DFT results

baddeleyite-type hafnia, titanium substituting for hafnium neighboring carbon substituting for oxygen (Ti_Hf–C_O), charge +1, spin 1/2, on the O site with 3 Hf at a mean 2.08 Å, about C1 symmetry, nucleus: Hf with 6 O at 2.04 to 2.24 Å and 1 C at 2.36 Å, 2.36 Å from the atom with the most spin; r2SCAN on HSE06 geometries (remark: this charge is never the stable one); net unpaired spin inside the atomic Voronoi polyhedron: 0.009 electrons